At the HSE06 hybrid DFT level, Rb2PdF3Cl (space group #38) (+6.75% shear strain between [001] and [010]) (remark: without LO-TO splitting) shows a highest-frequency Γ mode without LO–TO splitting of 510 cm⁻¹.
According to HSE12, HfAuAl (space group #194) (remark: without LO-TO splitting) has a highest-frequency Γ mode without LO–TO splitting of 339 cm⁻¹.
At the SevenNet-0 (machine-learned potential) level, L21 TiCo2Al (+3.6% biaxial strain in the (001) plane) (remark: without LO-TO splitting) shows a highest-frequency Γ mode without LO–TO splitting of 261 cm⁻¹.
At the PET-OMat-S+D3(BJ) (machine-learned potential) level, P2S (space group #11) (remark: without LO-TO splitting) shows a highest-frequency Γ mode without LO–TO splitting of 494 cm⁻¹.
At the PBEsol+D3 level, LiSr2NTe (space group #123) (remark: without LO-TO splitting) shows a highest-frequency Γ mode without LO–TO splitting of 421 cm⁻¹.
According to MACE-MPA-0 (machine-learned potential), GaAl3P3As (space group Pm) (remark: without LO-TO splitting) has a highest-frequency Γ mode without LO–TO splitting of 398 cm⁻¹.
According to DFT (PBEsol), PbZn4S4Te (space group #160) (remark: without LO-TO splitting) has a highest-frequency Γ mode without LO–TO splitting of 323 cm⁻¹.
At the DFT (PBEsol) level, Pb6ZnS2Se5 (space group #160) (remark: without LO-TO splitting) shows a highest-frequency Γ mode without LO–TO splitting of 245 cm⁻¹.
According to SevenNet-0 (machine-learned potential), BeZn3S4 (space group #38) (remark: without LO-TO splitting) has a highest-frequency Γ mode without LO–TO splitting of 492 cm⁻¹.
At the r2SCAN meta-GGA level, Be5S4Te (space group #119) (remark: without LO-TO splitting) shows a highest-frequency Γ mode without LO–TO splitting of 632 cm⁻¹.
According to MACE-MPA-0 (machine-learned potential), Sc2FeRuIn2 (space group #38) (+3.6% uniaxial strain along [100], other dimensions held) (remark: without LO-TO splitting) has a highest-frequency Γ mode without LO–TO splitting of 225 cm⁻¹.
At the rVV10 level, InGaSTe (space group #164) (-0.5% biaxial strain in the (0001) plane) (remark: without LO-TO splitting) shows a highest-frequency Γ mode without LO–TO splitting of 251 cm⁻¹.
At the rVV10 level, InAlP2 (space group I-42d) (-3% biaxial strain in the (001) plane) (remark: without LO-TO splitting) shows a highest-frequency Γ mode without LO–TO splitting of 443 cm⁻¹.
At the DFT (PBEsol) level, Sc2Se3 (space group C2/m) (remark: without LO-TO splitting) shows a highest-frequency Γ mode without LO–TO splitting of 300 cm⁻¹.
At the MEAM (force field) level, Ti (space group P6/mmm) (+0.75% uniaxial strain along [0001]) (remark: without LO-TO splitting) shows a highest-frequency Γ mode without LO–TO splitting of 254 cm⁻¹.
At the DFT (PBEsol) level, V2MoCr (space group #216) (+3% biaxial strain in the (001) plane, other dimensions held) (remark: without LO-TO splitting) shows a highest-frequency Γ mode without LO–TO splitting of 284 cm⁻¹.
At the DFT (PBEsol) level, Lu2CrO6 (space group I-42m) (on the lattice of Lu2MoO6) (remark: without LO-TO splitting) shows a highest-frequency Γ mode without LO–TO splitting of 933 cm⁻¹.
According to HSE06 hybrid DFT, Mo6GaSi (space group #200) (remark: without LO-TO splitting) has a highest-frequency Γ mode without LO–TO splitting of 328 cm⁻¹.
At the r2SCAN meta-GGA level, InGaAl2N4 (space group #38) (remark: without LO-TO splitting) shows a highest-frequency Γ mode without LO–TO splitting of 736 cm⁻¹.
At the MACE-MPA-0 (machine-learned potential) level, NaIBr2 (space group P63/mmc) (remark: without LO-TO splitting) shows a highest-frequency Γ mode without LO–TO splitting of 215 cm⁻¹.
According to DFT (PBEsol), Ga2Al5As5Sb2 (space group #160) (remark: without LO-TO splitting) has a highest-frequency Γ mode without LO–TO splitting of 369 cm⁻¹.
According to HSE06 hybrid DFT, BaLaCl5 (space group C2/c) (remark: without LO-TO splitting) has a highest-frequency Γ mode without LO–TO splitting of 249 cm⁻¹.
At the BEEF-vdW level, SrAgO2 (space group #123) (+1.6% uniaxial strain along [001]) (remark: without LO-TO splitting) shows a highest-frequency Γ mode without LO–TO splitting of 514 cm⁻¹.
According to HSE06 hybrid DFT, PdP2O6 (space group #53) (+3% uniaxial strain along [100]) (remark: without LO-TO splitting) has a highest-frequency Γ mode without LO–TO splitting of 1225 cm⁻¹.